Formula, Symmetry, Method, Remark, Result
Rh4FeTiMg2, P4/mmm, r²SCAN, "metallic, and in good metals electrons carry most of the heat", bulk modulus divided by modulus of rigidity 2.00; longitudinal sound velocity v_L 5.94 km/s; transverse elastic wave velocity v_t 3.26 km/s; average elastic wave velocity v_m 3.63 km/s; Debye characteristic temperature 447 K; κ_min 1.2 W/mK
V2BaCs2O7, R-3m, r²SCAN, -, E_hull 45 meV per atom; cohesive energy per atom 5.42 eV atom⁻¹; D_calc 3.60 g/cc
Ga3Ni12Cr, P4/mmm, r²SCAN, -, on-site magnetic moment m_Cr -2.28 μB
CrVS4, C2, r2SCAN+rVV10, -, magnitude of e²qQ/h at the V site 4.34 MHz; position of the highest-frequency peak in the vanadium NQR spectrum 0.886 MHz
Sr2SnSe3, Immm, r2SCAN+rVV10, -, mean Bader charge on strontium atoms 1.50 e; mean Bader charge on tin atoms 0.93 e; mean Bader charge on selenium atoms -1.31 e
Na2PdNpO6, R-3, HSE06, -, computed band gap E_g 2.63 eV
Ga4Co3Mn, P4/mmm, r²SCAN, -, computed band gap E_g 0.00 eV
Mg3Pd2Pt, P-3m1, r²SCAN, -, DOS at the Fermi level (SOC included) 0.33 per eV per atom